HSE06 on r²SCAN geometries predicts that a Zn atom (bonded to 4 O at 1.85 to 2.17 Å) in non-crystalline InGaZnO4 (quenched structure 7, no defects) (remark: such values missed their lab check; a learned potential made the glass; the sign means little, as η is near 1) has a C_Q (e²qQ/h) of ⁶⁷Zn of -37.4 MHz.